First-principles data

Within DFT-r2SCAN, Sr2CuZrS5 in Cmc21 (remark: metallic, and in good metals electrons carry most of the heat) is found to have a B/G ratio of 1.96, a longitudinal sound velocity of 4.73 km/s, a transverse elastic wave velocity v<sub>t</sub> of 2.61 km/s, a v<sub>m</sub> of 2.90 km/s, a characteristic Debye temperature Θ of 307 K and a κ<sub>L</sub>,min of 0.70 W/mK.

RhNa<sub>3</sub>Cl<sub>6</sub> in P-31c, trigonal was studied in DFT-r2SCAN, where its B/G ratio equals 2.39, its longitudinal sound velocity equals 3.66 km/s, its transverse elastic wave velocity v<sub>t</sub> equals 1.90 km/s, its v<sub>m</sub> equals 2.12 km/s, its characteristic Debye temperature Θ equals 219 K and its κ<sub>L</sub>,min equals 0.50 W/mK.

NbTa<sub>2</sub>Ti<sub>3</sub>C<sub>6</sub> in C2/m, monoclinic was studied in DFT-r2SCAN (remark: metallic, and in good metals electrons carry most of the heat), where its B/G ratio equals 1.34, its longitudinal sound velocity equals 8.21 km/s, its transverse elastic wave velocity v<sub>t</sub> equals 5.02 km/s, its v<sub>m</sub> equals 5.54 km/s, its characteristic Debye temperature Θ equals 749 K and its κ<sub>L</sub>,min equals 2.1 W/mK.

Within DFT-r2SCAN, RhCrNb<sub>2</sub> in P4/mmm, tetragonal (remark: metallic, and in good metals electrons carry most of the heat) is found to have a B/G ratio of 3.61, a longitudinal sound velocity of 5.77 km/s, a transverse elastic wave velocity v<sub>t</sub> of 2.59 km/s, a v<sub>m</sub> of 2.93 km/s, a characteristic Debye temperature Θ of 351 K and a κ<sub>L</sub>,min of 0.99 W/mK.

Al<sub>2</sub>Pd in Pnma, orthorhombic was studied in DFT-r2SCAN (remark: metallic, and in good metals electrons carry most of the heat), where its B/G ratio equals 2.39, its longitudinal sound velocity equals 5.75 km/s, its transverse elastic wave velocity v<sub>t</sub> equals 2.98 km/s, its v<sub>m</sub> equals 3.33 km/s, its characteristic Debye temperature Θ equals 403 K and its κ<sub>L</sub>,min equals 1.1 W/mK.

Within r2SCAN+rVV10, TaS<sub>3</sub> in C2/m, monoclinic (remark: metallic, and in good metals electrons carry most of the heat) is found to have a B/G ratio of 1.85, a longitudinal sound velocity of 3.48 km/s, a transverse elastic wave velocity v<sub>t</sub> of 1.95 km/s, a v<sub>m</sub> of 2.17 km/s, a characteristic Debye temperature Θ of 239 K and a κ<sub>L</sub>,min of 0.56 W/mK.

IrIn2Ga in I41/amd was studied in DFT-r2SCAN, where its B/G ratio equals 2.53, its longitudinal sound velocity equals 4.01 km/s, its transverse elastic wave velocity v<sub>t</sub> equals 2.04 km/s, its v<sub>m</sub> equals 2.28 km/s, its characteristic Debye temperature Θ equals 219 K and its κ<sub>L</sub>,min equals 0.47 W/mK.

SnIn<sub>2</sub>PdBa in I4mm, tetragonal was studied in DFT-r2SCAN (remark: metallic, and in good metals electrons carry most of the heat), where its B/G ratio equals 2.29, its longitudinal sound velocity equals 3.52 km/s, its transverse elastic wave velocity v<sub>t</sub> equals 1.85 km/s, its v<sub>m</sub> equals 2.07 km/s, its characteristic Debye temperature Θ equals 205 K and its κ<sub>L</sub>,min equals 0.45 W/mK.